Calculated properties

Within rev-vdW-DF2//r²SCAN+rVV10, the reaction MoO2Cl2 → MoO2Cl* + Cl* at a full inhibitor layer of acetylacetone (enol) (bound by Hacac → C5H7O2* + ½ H2; 2.7 per nm²) on bare W(110) (1.48 nm² cell) (remark: not checked against measurements; the top may be a constrained point on the way into the layer) is found to have a transition-state energy (relative to the separated reactants) of 0.36 eV.
Within optB88-vdW//r²SCAN+rVV10, the reaction RuCp2 → C10H9Ru* + H* (by C-H scission; RuCp2 = bis(cyclopentadienyl)ruthenium) at a full inhibitor layer of acetic acid (bound by AcOH → C2H3O2* + ½ H2; 7.6 per nm²) on bare Ru(0001) (1.57 nm² cell) (remark: not checked against measurements; from a constrained structure, not a true saddle; the inhibitors move aside, over an unknown barrier) is found to have a transition-state energy (relative to the separated reactants) of 6.19 eV, an activation barrier (from the adsorbed state) of 6.65 eV and a shift of the transition-state energy by the inhibitor (inhibited less uninhibited surface, each at its best site) of 7.75 eV.
Within r²SCAN+rVV10, the reaction NH3(g) → NH2* + H* (dissociative adsorption) at neighbouring atoms of two dimers in one row (bare Ge and bare Ge) on adsorbate-free Si(001)-(2×1) (2.36 nm² cell) (remark: this method missed its lab check on barriers; a state with two lone dangling bonds may have a lower, spin-polarized form) is found to have a transition-state energy (relative to the separated reactants) of -0.05 eV and a reverse barrier of 0.94 eV.
Within HSE06-D3(BJ)//r²SCAN+rVV10, the reaction N-H* + HfCp(NMe2)3 → N-Hf(C5H5)(NMe2)2* + HNMe2 (HfCp(NMe2)3 = (cyclopentadienyl)tris(dimethylamido)hafnium) at a full inhibitor layer of benzenethiol (bound by PhSH + NH2* → C6H5S* + NH3; 3.4 per nm²) on amorphous Si$_{3}$N$_{4}$ with 4.3 NH$_{2}$ and 4.3 NH per 100 Å² of surface (1.16 nm² cell) (remark: not checked against measurements; from a constrained structure, not a true saddle; its edge-sharing tetrahedra may be unusually reactive; one patch of a glass that a learned potential made; the slab has a lower form) is found to have a transition-state energy (relative to the separated reactants) of 6.47 eV, an activation barrier (from the adsorbed state) of 7.25 eV and a shift of the transition-state energy by the inhibitor (inhibited less uninhibited surface, each at its best site) of 7.07 eV.
The reaction Si-O + HF → Si-F + H-O of one molecule with one Si-O bond in densified non-crystalline SiO$_{2}$ (lowest found in a search over such bonds) was studied in rev-vdW-DF2 on r²SCAN+rVV10 geometries (remark: barely checked against measurements; the glass is a bond-switching model; probably about 0.2 eV too low, to judge by coupled cluster on molecules), where its transition-state energy (relative to the free gas and the empty glass) equals 0.41 eV.
The reaction O-H* + WF6 → O-WF5* + HF (first ligand exchange) on wurtzite-phase ZnO(0001) ALD starting surface with 5.6 bridging hydroxyls (OH) per nm² (1.08 nm² cell) was studied in rev-vdW-DF2//r²SCAN+rVV10 (remark: r2SCAN+rVV10 missed its lab check on barriers; a higher saddle may lie on the way; the polar slab has an unscreened field), where its transition-state energy (relative to the separated reactants) equals -0.87 eV and its reverse barrier (from the adsorbed products) equals 1.11 eV.
Within ωB97M-V//r²SCAN+rVV10, the reaction triazole → C2H2N3* + H* (by N-H scission; triazole = 1,2,4-triazole) on a-Al$_{2}$O$_{3}$ (7.2 OH/nm²) (1.11 nm² cell) (remark: r2SCAN+rVV10 missed its lab check on barriers; one patch of a glass that a learned potential made; other bonds change too; the slab has a lower form) is found to have a transition-state energy (relative to the separated reactants) of -0.70 eV.
Within optB88-vdW//r²SCAN+rVV10, the reaction Mo(C6H6)2 → C12H11Mo* + H* (by C-H scission) at a full inhibitor layer of butanethiol (bound by BuSH → C4H9S* + ½ H2; 5.9 per nm²) on clean Mo(110) (1.54 nm² cell) (remark: not checked against measurements; a structure isn't fully relaxed; from a constrained structure, not a true saddle; the inhibitors move aside, over an unknown barrier) is found to have a transition-state energy (relative to the separated reactants) of 6.64 eV and a shift of the transition-state energy by the inhibitor (inhibited less uninhibited surface, each at its best site) of 9.27 eV.
The reaction O-[C3H9Si]* + Ru(EtCp)2 → O-Ru(EtCp)* + [C3H9Si]EtCp (Ru(EtCp)2 = bis(ethylcyclopentadienyl)ruthenium) at a full inhibitor layer of (dimethylamino)trimethylsilane (bound by SiMe3(NMe2) + H* → SiC3H9* + C2H7N; 3.0 per nm²), less one molecule per cell, on hydroxylated monoclinic ZrO2(-111), with 4.5 bridging OH per nm² (1.33 nm² cell) was studied in rev-vdW-DF2//r²SCAN+rVV10 (remark: not checked against measurements; from a constrained structure, not a true saddle), where its transition-state energy (relative to the separated reactants) equals 4.14 eV and its activation barrier (from the adsorbed state) equals 4.94 eV.
Within r²SCAN+rVV10, the reaction Ru(chd)(CO)3 → C9H7O3Ru* + H* (by C-H scission; Ru(chd)(CO)3 = tricarbonyl(1,3-cyclohexadiene)ruthenium) on clean Pt(111) (1.07 nm² cell) (remark: this method missed its lab check on barriers; its electronic state is in doubt) is found to have a transition-state energy (relative to the separated reactants) of -2.59 eV.
The reaction O-[C8H11O2Si]* + Hf(NMe2)4 → O-Hf(NMe2)3* + [C8H11O2Si]NMe2* (Hf(NMe2)4 = tetrakis(dimethylamido)hafnium) at a full inhibitor layer of trimethoxy(phenyl)silane (bound by SiPh(OMe)3 + H* → SiC8H11O2* + CH4O; 2.5 per nm²), less one molecule per cell, on a-HfO$_{2}$ (6.7 OH/nm²) (1.19 nm² cell) was studied in HSE06-D3(BJ)//r²SCAN+rVV10 (remark: not checked against measurements; an unconfirmed saddle; one patch of a glass that a learned potential made; the reference layer relaxed to a lower form), where its transition-state energy (relative to the separated reactants) equals 0.52 eV and its activation barrier (from the adsorbed state) equals 1.57 eV.
The reaction Si-O + H2O → Si-OH + H-O of one molecule with one Si-O bond in organosilicate glass (SiCOH) with two methyl groups to three Si (modelled as Si27C18O45H54) (lowest found in a search over such bonds) was studied in PBE0-D3(BJ) on r²SCAN+rVV10 geometries (remark: barely checked against measurements; the glass is a bond-switching model; probably about 0.2 eV too low, to judge by coupled cluster on molecules), where its transition-state energy (relative to the free gas and the empty glass) equals 0.94 eV.
Within r²SCAN+rVV10, the reaction Sc-O + H2O → Sc-OH + H-O of one molecule with one Sc-O bond in vitreous Sc$_{2}$O$_{3}$ (mean over 2 typical bonds) (remark: barely checked against measurements; a learned potential made the glass; probably about 0.2 eV too low, to judge by coupled cluster on molecules; the search is unsure in glasses with a metal; many such bonds gave no path; the molecule may have easier ways to react; at some sites the attacked bond doesn't fully break; at some sites a higher saddle may lie on the way) is found to have a transition-state energy (relative to the free gas and the empty glass) of 1.60 eV.
Within optB88-vdW//r²SCAN+rVV10, the reaction O-H* + HfCl4 → O-HfCl3* + HCl at a full inhibitor layer of bis(dimethylamino)dimethylsilane (bound by SiMe2(NMe2)2 + H* → SiC4H12N* + C2H7N; 2.0 per nm²) on a-TiO$_{2}$ (4.1 OH/nm²) (1.46 nm² cell) (remark: not checked against measurements; from a constrained structure, not a true saddle; one patch of a glass that a learned potential made; the products lie above the transition state) is found to have a transition-state energy (relative to the separated reactants) of -0.68 eV and a shift of the transition-state energy by the inhibitor (inhibited less uninhibited surface, each at its best site) of 0.70 eV.
The reaction Si-N + H2O → Si-OH + H-N of one molecule with one Si-N bond in amorphous SiOCN with 11% H (modelled as Si40O40N18C10H14) (at one 1.73 Å bond picked for a low transition state, with the attacked Si bonded to 2 O, 1 N and 1 C, and the leaving N to 3 Si at angles of 107° and 135° to the bond) was studied in r²SCAN+rVV10 (remark: barely checked against measurements; the glass is a bond-switching model; probably about 0.2 eV too low, to judge by coupled cluster on molecules; the attacked bond doesn't fully break), where its transition-state energy (relative to the free gas and the empty glass) equals 0.41 eV and its activation barrier (from the molecule's lowest state beside the bond) equals 0.94 eV.
Within rev-vdW-DF2 on r²SCAN+rVV10 geometries, the reaction Al-O + H2O → Al-OH + H-O of one molecule with one Al-O bond in vitreous Al$_{3}$O$_{3}$N (at one 1.74 Å bond picked for a low transition state, with the attacked Al bonded to 3 O and 1 N, and the leaving O to 3 Al at angles of 117° and 126° to the bond) (remark: barely checked against measurements; a learned potential made the glass; other bonds change too; probably about 0.2 eV too low, to judge by coupled cluster on molecules; the search is unsure in glasses with a metal; the attacked bond doesn't fully break) is found to have a transition-state energy (relative to the free gas and the empty glass) of 0.44 eV.